HSE06 hybrid DFT gives the La-Si pair (La_Hf–Si_Hf) in polar orthorhombic HfO₂ in Pca2₁ (lowest-energy structure taken separately for each charge) (remark: not checked against measurements) a formation energy change ΔE_form at the VBM for defect charge -1 and a -1.5% hydrostatic change in cell volume of 322 meV, a formation energy change ΔE_form at the VBM for defect charge -1 and a +1.5% hydrostatic change in cell volume of -335 meV, an E_form(ε_biax = -2%) − E_form(ε_biax = 0), (001) plane, q = -1, EF = EV of 492 meV, an E_form(ε_biax = +2%) − E_form(ε_biax = 0), (001) plane, q = -1, EF = EV of -804 meV, a change in defect formation energy at -1% strain under uniaxial stress along [100], charge state -1, Fermi level at the VBM of 108 meV and a change in defect formation energy at +1% strain under uniaxial stress along [100], charge state -1, Fermi level at the VBM of -142 meV.

HSE06 hybrid DFT gives the Sn-vacancy pair (Sn_Si–V_Si) in quartz (SiO₂) in P3₂21 (lowest-energy structure taken separately for each charge) (remark: depends on the cell's size; not checked against measurements) a ΔE^f (q = 0, hydrostatic, ΔV/V0 = -1.5%) of -17 meV, a formation enthalpy change of the defect in charge state 0 with -2% equibiaxial strain in the (001) plane of 95 meV and a ΔE_form (-1% strain, uniaxial stress ∥ [100], q = 0, most stable orientation) of -13 meV.